Relaxed structures from a DFT study of an As vacancy near the interface of HfO2 on GaAs(110)

They can include metastable forms and reference structures, such as a clean host or a free molecule. Learned potentials proposed many of the starting structures, and made any amorphous part.

A periodic cell (As47Ga48H4Hf39O78, charge +2, net moment 1 μB), relaxed in r2SCAN:
216
Lattice="11.3358 0 0 0 12.0234 0 -0.0142 0.5917 27.5038" pbc="T T T"
Ga 8.194 2.266 0.105
As 1.257 0.11 0.306
As 6.892 4.373 0.289
Ga 2.837 2.049 0.438
As 1.329 4.038 0.446
Ga 8.688 10.376 0.49
Ga 8.498 6.16 0.635
Ga 2.664 10.158 0.579
As 1.303 8.083 0.733
As 7.338 8.316 0.653
Ga 2.628 6.027 0.811
Ga 5.845 0.18 2.198
As 9.814 2.171 2.187
Ga 0.016 0.225 2.396
As 4.304 2.113 2.419
Ga 5.658 4.17 2.415
As 4.316 10.235 2.373
Ga 11.304 4.079 2.46
As 4.322 6.202 2.514
Ga 5.701 8.232 2.5
As 9.954 6.134 2.563
As 9.961 10.248 2.561
Ga 11.251 8.196 2.7
Ga 8.51 2.149 4.28
As 1.44 0.201 4.418
As 7.082 0.16 4.352
Ga 2.923 2.148 4.439
As 1.476 4.144 4.413
As 7.081 4.14 4.424
Ga 2.87 10.226 4.39
Ga 8.475 6.144 4.496
Ga 2.86 6.182 4.493
As 7.11 8.184 4.495
Ga 8.497 10.211 4.502
As 1.47 8.199 4.556
As 9.933 2.166 6.312
Ga 0.019 0.171 6.424
Ga 5.683 0.151 6.359
Ga 0.026 4.161 6.382
Ga 5.685 4.162 6.442
As 4.259 10.186 6.418
As 4.283 2.156 6.477
As 4.282 6.17 6.5
As 9.95 6.171 6.46
Ga 0.028 8.184 6.527
Ga 5.681 8.188 6.466
As 9.952 10.184 6.487
Ga 8.481 2.143 8.277
As 1.501 4.178 8.4
Ga 8.504 6.179 8.425
Ga 2.858 10.194 8.429
As 7.113 12.142 8.357
Ga 2.843 2.118 8.453
As 7.101 4.164 8.453
Ga 2.897 6.207 8.525
As 1.46 8.175 8.52
As 7.1 8.189 8.473
Ga 8.572 10.161 8.503
As 1.419 12.174 8.462
Ga 11.095 4.174 10.022
As 9.927 2.103 10.282
As 4.284 2.167 10.444
Ga 5.654 4.205 10.446
Ga 5.644 8.214 10.448
Ga 5.715 12.163 10.353
As 9.922 6.211 10.466
As 10.026 10.138 10.526
As 4.223 10.201 10.45
Ga 0.083 12.164 10.519
As 4.24 6.182 10.581
Ga 0.123 8.141 10.563
Ga 8.509 2.291 12.245
As 7.302 12.191 12.235
Ga 8.344 6.216 12.336
As 7.024 8.252 12.436
As 7.044 4.181 12.461
Ga 2.802 10.11 12.481
Ga 8.601 10.129 12.505
Ga 3.215 1.826 12.584
As 1.494 8.014 12.622
As 1.439 12.165 12.632
Ga 2.996 5.97 12.796
H 0.127 2.693 12.866
As 10.363 2.469 13.872
Ga 5.705 12.042 13.964
As 9.492 6.519 14.42
Ga 11.213 8.296 14.44
As 4.175 10.189 14.429
Ga 5.718 8.249 14.53
As 4.404 2.062 14.633
Ga 5.809 4.141 14.597
Ga 11.182 12.278 14.631
As 9.806 10.278 14.688
As 4.417 6.15 14.86
Ga 10.753 4.583 15.001
O 1.091 5.192 15.318
O 6.493 11.704 15.63
H 6.679 8.511 15.728
O 7.177 4.041 16.089
O 0.383 8.085 16.336
O 0.074 0.769 16.504
O 9.825 4.098 16.721
Hf 8.36 5.663 16.702
Hf 4.33 11.896 16.655
Hf 1.6 6.326 16.8
O 8.646 7.919 17.248
O 6.529 6.292 17.427
Hf 10.226 9.101 17.376
Hf 7.232 11.629 17.416
O 5.761 1.144 17.547
O 3.044 1.197 17.456
O 2.722 10.749 17.505
O 8.49 1.543 17.564
Hf 10.424 2.36 17.58
O 3.235 7.517 17.599
Hf 6.746 2.813 17.694
O 2.859 4.937 17.669
O 5.007 3.802 17.797
O 5.381 10.509 17.797
O 9.021 10.771 17.798
Hf 4.624 5.958 17.984
O 0.352 5.684 18.105
Hf 1.281 12.198 18.087
O 1.07 2.487 18.201
Hf 3.14 3.048 18.39
Hf 3.703 9.291 18.511
O 8.732 5.843 18.673
O 0.067 10.411 18.709
Hf 7.409 7.551 18.928
O 10.799 0.938 19.122
O 10.531 7.958 19.099
O 5.267 7.764 19.216
O 7.285 11.85 19.493
O 10.362 3.489 19.596
Hf 10.555 5.945 19.647
O 7.126 3.23 19.658
Hf 9.354 11.695 19.664
O 7.652 9.309 19.791
O 2.149 9.054 19.877
O 1.918 0.712 19.985
O 4.317 2.184 20.028
O 4.922 5.236 19.962
O 2.202 3.782 20.052
O 4.194 10.38 20.229
Hf 0.67 2.433 20.439
Hf 0.161 9.123 20.413
Hf 6.272 10.503 20.634
O 7.261 6.833 20.818
Hf 8.758 3.414 20.936
O 8.953 1.271 20.982
Hf 5.498 3.474 20.998
O 0.654 6.441 21.05
O 10.145 10.585 21.122
O 9.408 5.295 21.225
Hf 3.477 0.617 21.252
Hf 5.254 6.798 21.261
O 3.288 7.074 21.454
Hf 2.238 5.193 21.569
O 5.42 12.14 21.59
O 10.024 8.044 21.731
Hf 3.123 9.177 21.763
O 5.298 8.836 21.864
O 0.157 1.295 22.09
O 0.842 3.72 22.105
O 7.207 4.354 22.109
O 4.082 4.306 22.246
O 1.138 8.928 22.261
O 7.526 10.857 22.316
O 2.882 1.9 22.587
Hf 8.181 6.282 22.591
O 3.054 11.082 22.572
O 5.911 2.336 22.718
Hf 9.19 9.586 22.784
Hf 9.662 0.916 22.895
O 9.307 3.011 22.857
Hf 0.19 7.263 23.106
O 5.868 6.514 23.178
O 1.76 5.894 23.392
O 7.736 8.274 23.355
Hf 6.244 12.285 23.396
O 9.985 6.054 23.629
Hf 0.93 2.444 23.753
O 10.017 11.16 23.827
Hf 5.792 8.659 23.913
O 3.528 8.823 23.937
O 7.893 1.148 24.046
Hf 4.209 3.057 23.98
Hf 7.583 3.198 24.019
O 10.249 8.609 24.222
O 5.529 10.615 24.288
O 4.582 0.97 24.49
O 7.8 5.337 24.485
O 10.708 1.467 24.626
Hf 3.403 11.401 24.569
O 1.713 12.46 24.67
O 2.411 3.228 24.85
O 3.995 5.058 24.789
O 0.171 4.235 24.908
O 5.908 3.545 25.028
Hf 5.807 5.697 25.208
O 0.885 7.285 25.189
Hf 2.024 5.265 25.309
O 0.964 9.886 25.347
Hf 9.802 5.094 25.394
Hf 11.306 11.681 25.417
O 5.668 7.636 25.566
Hf 2.56 8.547 25.678
O 8.799 3.374 25.785
Hf 10.736 8.585 26.126
O 3.426 10.322 26.317
O 3.115 6.776 26.437
O 9.741 6.787 26.584
O 10.017 10.442 26.625
H 3.885 2.627 26.792
H 6.418 8.874 26.965
As 7.027 0.699 27.5

A periodic cell (As47Ga48H4Hf39O78, net moment 1 μB), relaxed in r2SCAN:
216
Lattice="11.3358 0 0 0 12.0234 0 -0.0142 0.5917 27.5038" pbc="T T T"
As 7.051 0.125 0.036
Ga 8.202 2.287 0.108
As 1.25 0.123 0.314
As 6.893 4.387 0.294
Ga 2.833 2.07 0.467
As 1.323 4.055 0.466
Ga 8.7 10.38 0.5
Ga 8.516 6.163 0.642
Ga 2.661 10.166 0.577
As 1.292 8.092 0.725
As 7.344 8.32 0.672
Ga 2.631 6.042 0.807
Ga 5.853 0.213 2.247
As 9.82 2.202 2.242
Ga 0.024 0.252 2.422
Ga 5.668 4.194 2.438
As 4.316 10.26 2.389
As 4.298 2.143 2.46
Ga 11.327 4.102 2.519
As 4.317 6.224 2.531
Ga 5.706 8.254 2.529
As 9.961 6.155 2.591
As 9.966 10.27 2.581
Ga 11.266 8.219 2.715
As 7.088 0.208 4.411
Ga 8.533 2.193 4.366
Ga 2.881 10.271 4.427
As 1.438 0.242 4.455
Ga 2.925 2.193 4.5
As 1.463 4.18 4.513
As 7.085 4.178 4.46
Ga 2.863 6.209 4.531
Ga 8.489 6.179 4.543
As 7.111 8.219 4.531
Ga 8.502 10.251 4.538
As 1.476 8.238 4.582
Ga 5.704 0.227 6.445
As 9.937 2.222 6.431
Ga 0.032 0.23 6.487
As 4.267 2.212 6.55
Ga 0.044 4.208 6.549
Ga 5.695 4.197 6.492
As 4.281 6.208 6.543
As 9.953 6.214 6.52
Ga 5.678 8.233 6.513
As 4.273 10.25 6.46
As 9.946 10.243 6.529
Ga 0.025 8.237 6.561
As 1.418 0.238 8.521
As 7.12 0.233 8.458
Ga 8.561 2.235 8.482
As 7.105 4.212 8.505
Ga 2.842 6.211 8.544
Ga 8.533 6.21 8.517
As 1.469 8.238 8.539
As 7.12 8.237 8.502
Ga 2.849 10.281 8.467
Ga 2.84 2.236 8.563
As 1.413 4.234 8.635
Ga 8.546 10.246 8.55
Ga 5.703 0.277 10.464
As 10.007 2.263 10.511
Ga 5.683 4.174 10.518
As 4.301 6.22 10.543
As 9.926 6.227 10.544
Ga 0.034 8.194 10.518
Ga 5.656 8.305 10.46
As 10.005 10.226 10.546
As 4.241 10.292 10.474
Ga 0.05 0.242 10.581
As 4.189 2.24 10.615
Ga 0.097 4.261 10.782
As 7.333 0.283 12.326
Ga 8.319 6.326 12.386
As 7.109 4.22 12.488
As 7.003 8.342 12.46
Ga 2.781 10.245 12.466
Ga 8.577 10.206 12.535
Ga 8.69 2.356 12.577
As 1.442 8.153 12.559
As 1.422 12.245 12.635
Ga 3.226 6.496 12.723
Ga 2.871 2.231 12.755
Ga 1.006 3.878 13.591
Ga 5.662 12.101 13.976
H 10.38 5.187 14.093
As 9.572 6.403 14.446
Ga 11.194 8.266 14.415
As 4.123 10.242 14.429
As 10.307 2.554 14.461
Ga 5.745 4.147 14.517
Ga 5.691 8.346 14.527
Ga 11.14 12.302 14.55
As 4.38 2.085 14.663
As 9.813 10.252 14.673
As 4.403 6.217 14.796
O 1.279 5.162 14.946
O 6.435 11.605 15.632
H 6.633 8.516 15.754
O 7.029 4.115 15.957
O 0.44 8.018 16.264
O 0.142 0.558 16.471
Hf 1.565 6.17 16.578
Hf 4.398 11.866 16.691
Hf 8.329 5.578 16.757
O 8.663 7.887 17.206
Hf 10.265 9.029 17.337
Hf 10.38 2.275 17.381
O 9.012 3.783 17.384
O 6.515 6.274 17.427
Hf 7.288 11.595 17.375
O 3.089 1.136 17.493
O 5.864 1.148 17.513
O 8.521 1.282 17.493
O 2.861 4.854 17.517
O 2.743 10.693 17.492
Hf 6.931 2.835 17.604
O 3.172 7.42 17.599
O 5.078 3.762 17.842
O 0.156 5.512 17.774
O 9.02 10.626 17.823
O 5.396 10.472 17.865
Hf 4.605 5.903 17.975
Hf 1.293 12.145 18.044
O 1.053 2.466 18.101
Hf 3.169 3 18.322
Hf 3.674 9.217 18.491
O 8.722 5.951 18.744
O 0.071 10.394 18.711
Hf 7.404 7.559 18.912
O 10.785 0.961 19.024
O 10.663 7.879 19.015
O 5.24 7.739 19.2
Hf 10.597 5.813 19.527
O 7.32 11.807 19.472
O 7.158 3.196 19.641
Hf 9.391 11.678 19.601
O 10.463 3.561 19.704
O 7.66 9.266 19.849
O 2.147 9.007 19.867
O 1.903 0.69 19.971
O 4.3 2.147 20.025
O 2.209 3.782 19.971
O 4.87 5.225 19.95
O 4.154 10.363 20.22
Hf 0.689 2.419 20.374
Hf 0.158 9.079 20.372
Hf 6.253 10.497 20.566
O 7.222 6.817 20.803
O 8.985 1.272 20.943
Hf 5.514 3.44 20.92
Hf 8.789 3.425 20.906
O 0.66 6.373 20.963
O 10.15 10.576 21.089
Hf 3.465 0.58 21.222
O 9.406 5.332 21.181
Hf 5.238 6.782 21.252
Hf 2.252 5.161 21.527
O 3.275 7.062 21.462
O 5.416 12.12 21.557
O 10.033 8.039 21.697
Hf 3.121 9.161 21.747
O 5.285 8.82 21.849
O 0.172 1.287 22.059
O 0.914 3.683 22.089
O 7.22 4.348 22.088
O 4.1 4.28 22.212
O 1.137 8.898 22.238
O 7.521 10.852 22.29
Hf 8.187 6.271 22.543
O 2.901 1.859 22.586
O 3.052 11.062 22.575
O 5.93 2.325 22.676
Hf 9.189 9.588 22.736
Hf 9.677 0.915 22.847
O 9.323 3.009 22.834
Hf 0.186 7.24 23.063
O 5.859 6.507 23.17
O 7.739 8.268 23.317
Hf 6.262 12.272 23.35
O 1.754 5.88 23.358
O 9.99 6.037 23.605
Hf 0.965 2.41 23.721
O 10.023 11.155 23.796
Hf 4.224 3.053 23.934
Hf 5.805 8.654 23.886
O 3.535 8.815 23.937
O 7.904 1.145 24.013
Hf 7.587 3.193 23.976
O 10.243 8.598 24.188
O 5.54 10.611 24.272
O 4.61 0.969 24.474
O 7.807 5.331 24.459
O 10.722 1.46 24.595
Hf 3.43 11.404 24.556
O 1.721 12.444 24.669
O 2.431 3.221 24.829
O 4 5.062 24.762
O 0.183 4.231 24.905
O 5.915 3.543 24.995
Hf 5.816 5.697 25.175
O 0.884 7.28 25.16
Hf 2.027 5.26 25.276
O 0.95 9.879 25.334
Hf 9.806 5.087 25.372
Hf 11.299 11.681 25.392
O 5.701 7.636 25.549
Hf 2.552 8.549 25.66
O 8.8 3.375 25.778
Hf 10.727 8.583 26.087
O 3.416 10.327 26.309
O 3.108 6.78 26.426
O 9.74 6.782 26.572
O 10.006 10.44 26.608
H 3.883 2.648 26.826
H 6.427 8.873 26.98

A periodic cell (As47Ga48H4Hf39O78, charge -1), relaxed in r2SCAN:
216
Lattice="11.3358 0 0 0 12.0234 0 -0.0142 0.5917 27.5038" pbc="T T T"
As 7.048 0.122 0.011
Ga 8.202 2.288 0.083
As 1.247 0.12 0.309
As 6.89 4.386 0.282
As 1.327 4.053 0.443
Ga 2.83 2.061 0.452
Ga 8.696 10.383 0.486
Ga 8.508 6.166 0.631
Ga 2.655 10.163 0.574
As 1.281 8.094 0.721
As 7.34 8.322 0.661
Ga 2.623 6.048 0.795
Ga 5.847 0.194 2.22
As 9.812 2.183 2.208
Ga 0.019 0.236 2.413
As 4.296 2.126 2.439
Ga 5.662 4.182 2.417
As 4.309 10.246 2.38
Ga 11.313 4.088 2.474
As 4.313 6.213 2.51
Ga 5.702 8.243 2.516
As 9.953 6.143 2.574
As 9.957 10.257 2.57
Ga 11.257 8.207 2.709
Ga 8.517 2.159 4.324
As 1.432 0.211 4.444
As 7.076 0.172 4.379
As 7.077 4.149 4.433
As 1.466 4.154 4.439
Ga 2.873 10.238 4.421
Ga 2.923 2.158 4.478
Ga 2.861 6.192 4.51
Ga 8.475 6.155 4.521
As 7.103 8.197 4.517
Ga 8.498 10.223 4.528
As 1.464 8.211 4.576
Ga 5.684 0.168 6.408
As 9.921 2.17 6.376
Ga 0.021 4.168 6.428
Ga 0.023 0.18 6.477
As 4.268 2.168 6.518
Ga 5.686 4.17 6.464
As 4.271 6.175 6.513
As 9.941 6.182 6.49
Ga 5.677 8.194 6.508
As 4.251 10.198 6.455
As 9.934 10.198 6.523
Ga 0.023 8.197 6.566
Ga 8.484 2.157 8.386
As 1.487 4.198 8.432
As 7.08 12.167 8.424
Ga 2.846 2.142 8.537
As 7.095 4.172 8.467
Ga 8.49 6.188 8.473
As 1.447 8.166 8.548
As 7.081 8.198 8.523
Ga 2.837 10.193 8.486
As 1.408 12.19 8.513
Ga 2.938 6.216 8.593
Ga 8.549 10.177 8.562
Ga 11.078 4.18 10.073
As 9.911 2.124 10.426
Ga 5.586 4.25 10.423
Ga 5.619 12.193 10.412
As 9.896 6.215 10.521
Ga 5.583 8.114 10.499
As 4.207 10.172 10.5
As 4.217 2.214 10.554
Ga 0.124 8.133 10.627
As 10.024 10.145 10.565
Ga 0.08 12.192 10.607
As 4.123 6.16 10.703
As 7.256 12.157 12.234
Ga 8.472 2.254 12.419
As 6.991 4.157 12.437
Ga 8.364 6.139 12.468
As 7.03 8.187 12.473
Ga 2.707 10.132 12.504
Ga 8.561 10.097 12.536
As 1.489 0.32 12.635
As 1.521 7.888 12.634
Ga 2.923 2.518 12.697
Ga 2.612 5.296 13.386
Ga 5.624 12.051 13.934
As 9.869 2.244 14.393
Ga 11.188 8.216 14.379
As 4.11 10.186 14.434
As 9.641 6.25 14.521
Ga 5.656 8.255 14.518
Ga 11.181 12.247 14.502
As 4.379 2.056 14.616
Ga 5.762 4.107 14.578
As 9.817 10.215 14.665
Ga 11.058 4.291 14.816
As 4.434 6.129 14.92
O 1.358 5.279 14.966
O 6.431 11.625 15.598
H 6.585 8.482 15.755
O 7.073 4.089 15.979
O 0.454 8.068 16.279
O 0.194 0.635 16.416
H 11.273 3.798 16.393
Hf 1.643 6.334 16.69
Hf 4.389 11.901 16.655
Hf 8.339 5.566 16.787
O 8.671 7.931 17.235
Hf 10.391 2.286 17.302
Hf 10.264 9.067 17.333
Hf 7.271 11.603 17.348
O 5.852 1.149 17.501
O 3.113 1.18 17.491
O 8.497 1.269 17.513
O 8.977 3.766 17.486
O 6.564 6.276 17.464
O 2.743 10.743 17.495
Hf 6.951 2.828 17.627
O 2.865 4.897 17.57
O 3.184 7.482 17.611
O 5.094 3.782 17.839
O 5.388 10.484 17.827
O 9.008 10.648 17.817
O 0.281 5.688 17.9
Hf 4.635 5.917 17.923
Hf 1.307 12.218 18.042
O 1.103 2.464 18.161
Hf 3.193 3.036 18.343
Hf 3.705 9.29 18.491
O 0.061 10.48 18.706
O 8.767 5.993 18.766
Hf 7.434 7.59 18.92
O 10.781 1.035 18.999
O 10.672 7.967 19.051
O 5.257 7.762 19.193
O 7.308 11.825 19.465
Hf 10.617 5.893 19.596
Hf 9.387 11.745 19.558
O 7.156 3.213 19.666
O 10.514 3.662 19.772
O 2.152 9.075 19.869
O 7.671 9.288 19.886
O 1.907 0.684 19.993
O 4.314 2.167 20.041
O 2.239 3.809 20
O 4.889 5.235 19.964
O 4.182 10.402 20.218
Hf 0.703 2.46 20.366
Hf 0.161 9.189 20.375
Hf 6.279 10.531 20.592
O 7.233 6.843 20.812
O 8.987 1.323 20.923
Hf 5.524 3.469 20.938
Hf 8.805 3.473 20.898
O 0.669 6.399 21.037
O 10.131 10.664 21.087
Hf 3.475 0.604 21.227
O 9.396 5.385 21.222
Hf 5.247 6.816 21.22
Hf 2.28 5.179 21.55
O 3.283 7.091 21.455
O 5.424 12.146 21.585
O 10.059 8.103 21.683
Hf 3.126 9.187 21.74
O 5.287 8.852 21.853
O 0.18 1.315 22.052
O 0.946 3.709 22.113
O 7.222 4.366 22.1
O 4.103 4.288 22.242
O 1.145 8.947 22.245
O 7.528 10.889 22.31
O 2.914 1.867 22.608
Hf 8.169 6.298 22.564
O 3.067 11.08 22.58
O 5.938 2.342 22.703
Hf 9.19 9.621 22.726
Hf 9.686 0.935 22.818
O 9.332 3.033 22.826
Hf 0.197 7.274 23.051
O 5.86 6.529 23.16
O 7.739 8.302 23.319
O 1.782 5.923 23.377
Hf 6.268 12.294 23.374
O 9.988 6.089 23.618
Hf 0.975 2.424 23.718
O 10.031 11.18 23.786
Hf 5.8 8.669 23.885
O 3.536 8.833 23.939
O 7.922 1.164 24.012
Hf 4.231 3.06 23.957
Hf 7.593 3.207 23.967
O 10.238 8.633 24.183
O 5.545 10.624 24.285
O 4.615 0.98 24.502
O 7.81 5.345 24.467
O 10.726 1.477 24.584
Hf 3.434 11.415 24.559
O 1.724 12.453 24.673
O 2.432 3.234 24.843
O 4.007 5.067 24.782
O 0.186 4.252 24.892
O 5.929 3.558 25.007
Hf 5.822 5.71 25.17
O 0.873 7.303 25.165
Hf 2.029 5.272 25.274
O 0.948 9.896 25.337
Hf 9.813 5.107 25.364
Hf 11.295 11.699 25.381
O 5.702 7.647 25.548
Hf 2.544 8.561 25.653
O 8.812 3.389 25.774
Hf 10.721 8.598 26.076
O 3.415 10.333 26.311
O 3.104 6.796 26.422
O 9.736 6.796 26.57
O 10.001 10.459 26.599
H 3.883 2.633 26.814
H 6.421 8.869 26.971

A periodic cell (As47Ga48H4Hf39O78, charge -1), relaxed in r2SCAN:
216
Lattice="11.3358 0 0 0 12.0234 0 -0.0142 0.5917 27.5038" pbc="T T T"
As 7.039 0.141 0.027
Ga 8.203 2.299 0.119
As 1.234 0.125 0.314
As 6.876 4.394 0.277
Ga 2.812 2.08 0.472
As 1.295 4.068 0.46
Ga 8.683 10.387 0.495
Ga 8.493 6.174 0.629
Ga 2.653 10.17 0.576
As 1.277 8.097 0.714
As 7.318 8.332 0.668
Ga 2.618 6.048 0.807
Ga 5.829 0.228 2.246
As 9.801 2.218 2.234
Ga 11.333 0.261 2.427
Ga 5.642 4.21 2.432
As 4.291 10.275 2.394
As 4.265 2.158 2.466
Ga 11.304 4.124 2.537
As 4.288 6.237 2.539
Ga 5.681 8.267 2.542
As 9.929 6.174 2.58
As 9.935 10.28 2.581
Ga 11.244 8.232 2.715
As 7.051 0.227 4.409
Ga 8.5 2.213 4.358
Ga 2.84 10.291 4.437
As 1.397 0.262 4.464
Ga 2.883 2.218 4.515
As 1.417 4.205 4.547
As 7.049 4.196 4.452
Ga 8.457 6.198 4.543
As 7.07 8.236 4.55
Ga 2.83 6.228 4.554
As 1.44 8.256 4.587
Ga 8.468 10.266 4.552
Ga 5.642 0.251 6.442
As 9.903 2.247 6.409
Ga 11.321 0.246 6.51
Ga 5.643 4.237 6.489
As 9.908 6.245 6.519
Ga 5.62 8.26 6.54
As 4.214 10.274 6.47
As 9.906 10.252 6.544
As 4.211 2.247 6.564
Ga 0.006 4.24 6.622
As 4.22 6.234 6.57
Ga 0 8.252 6.589
As 7.075 0.247 8.432
Ga 8.486 2.269 8.426
As 1.377 0.257 8.542
As 7.062 4.259 8.48
Ga 8.444 6.286 8.489
Ga 2.787 10.273 8.496
Ga 2.769 2.278 8.595
As 1.419 8.235 8.573
As 7.009 8.279 8.556
Ga 8.491 10.258 8.571
As 1.351 4.285 8.734
Ga 2.859 6.231 8.661
Ga 5.617 0.229 10.408
As 9.95 2.319 10.409
Ga 5.572 4.314 10.448
As 9.827 6.341 10.486
Ga 5.496 8.205 10.535
As 4.151 10.276 10.516
Ga 0.007 0.313 10.613
As 4.229 2.259 10.561
Ga 0.044 8.251 10.628
As 9.983 10.269 10.557
As 4.083 6.206 10.772
Ga 11.257 4.382 10.885
Ga 8.482 2.305 12.324
As 7.239 12.232 12.258
As 7.034 4.242 12.428
Ga 8.31 6.322 12.404
As 6.949 8.317 12.499
Ga 8.541 10.178 12.526
Ga 2.626 10.262 12.498
As 1.504 8.06 12.588
As 1.438 0.443 12.669
Ga 3.028 2.481 12.729
Ga 2.864 5.059 13.419
Ga 11.269 4.678 13.527
Ga 5.638 12.071 13.969
As 10.138 2.458 14.181
Ga 11.166 8.308 14.312
As 9.672 6.315 14.405
As 4.058 10.256 14.437
Ga 5.836 4.107 14.555
Ga 5.622 8.334 14.552
Ga 11.159 12.281 14.574
As 4.429 2.072 14.691
As 9.761 10.291 14.712
O 1.369 5.248 14.773
As 4.511 6.133 14.954
H 9.139 2.673 15.305
O 6.468 11.59 15.618
H 6.508 8.549 15.828
O 7.148 4.059 15.962
O 0.463 8.013 16.235
O 0.135 0.679 16.491
Hf 1.613 6.235 16.543
Hf 8.416 5.571 16.718
Hf 4.423 11.871 16.664
O 8.707 7.886 17.186
Hf 10.307 9.029 17.289
O 9.13 3.79 17.356
O 6.603 6.226 17.437
Hf 7.307 11.573 17.363
O 3.123 1.138 17.501
O 5.917 1.147 17.494
O 2.868 4.846 17.497
O 2.768 10.7 17.49
O 8.572 1.274 17.594
Hf 10.438 2.272 17.559
Hf 6.971 2.827 17.614
O 3.158 7.426 17.564
O 0.226 5.522 17.727
O 5.119 3.753 17.819
O 9.043 10.615 17.846
Hf 4.641 5.9 17.853
O 5.424 10.479 17.856
Hf 1.333 12.144 18.046
O 1.114 2.445 18.16
Hf 3.219 3.011 18.32
Hf 3.707 9.217 18.469
O 8.801 5.952 18.717
O 0.129 10.378 18.663
Hf 7.455 7.542 18.873
O 10.713 7.864 18.988
O 10.838 0.928 19.096
O 5.265 7.729 19.144
Hf 10.657 5.808 19.49
O 7.319 11.799 19.472
O 7.203 3.202 19.64
Hf 9.377 11.674 19.604
O 10.499 3.492 19.656
O 7.671 9.25 19.838
O 4.907 5.204 19.932
O 2.183 8.991 19.85
O 1.94 0.653 19.975
O 4.343 2.14 20.019
O 2.258 3.78 19.983
O 4.174 10.362 20.204
Hf 0.19 9.074 20.337
Hf 0.759 2.398 20.41
Hf 6.272 10.479 20.557
O 7.264 6.795 20.767
Hf 5.546 3.448 20.91
Hf 8.828 3.413 20.907
O 0.698 6.362 20.946
O 8.99 1.262 20.955
O 9.463 5.308 21.148
O 10.172 10.556 21.059
Hf 3.508 0.569 21.217
Hf 5.272 6.776 21.191
Hf 2.292 5.163 21.526
O 3.311 7.052 21.454
O 5.446 12.103 21.56
O 10.056 8.021 21.676
Hf 3.143 9.152 21.733
O 5.307 8.817 21.822
O 0.194 1.277 22.072
O 0.937 3.68 22.088
O 7.264 4.336 22.077
O 4.126 4.262 22.211
O 1.158 8.89 22.213
O 7.553 10.844 22.284
Hf 8.222 6.263 22.512
O 2.914 1.85 22.565
O 3.074 11.052 22.564
O 5.96 2.317 22.672
Hf 9.217 9.576 22.714
O 9.357 3.004 22.837
Hf 9.694 0.904 22.854
Hf 0.209 7.235 23.049
O 5.883 6.498 23.125
O 7.763 8.256 23.289
O 1.779 5.877 23.354
Hf 6.288 12.262 23.35
O 10.017 6.024 23.584
Hf 0.975 2.411 23.732
O 10.048 11.144 23.782
Hf 4.246 3.043 23.924
Hf 5.826 8.639 23.856
O 3.549 8.808 23.927
O 7.929 1.139 24.017
Hf 7.613 3.189 23.973
O 10.265 8.589 24.167
O 5.56 10.597 24.257
O 7.831 5.33 24.437
O 4.627 0.957 24.459
Hf 3.445 11.393 24.546
O 10.735 1.452 24.603
O 1.739 12.439 24.665
O 2.454 3.216 24.819
O 4.019 5.059 24.756
O 0.202 4.221 24.893
O 5.936 3.539 24.981
O 0.894 7.272 25.149
Hf 5.84 5.691 25.15
Hf 2.046 5.258 25.275
O 0.959 9.873 25.32
Hf 9.825 5.088 25.363
Hf 11.315 11.674 25.397
O 5.722 7.627 25.519
Hf 2.559 8.545 25.654
O 8.814 3.384 25.773
Hf 10.73 8.58 26.078
O 3.421 10.325 26.3
O 3.115 6.779 26.422
O 9.732 6.789 26.552
O 10.004 10.434 26.593
H 3.862 2.657 26.828
H 6.394 8.9 26.981
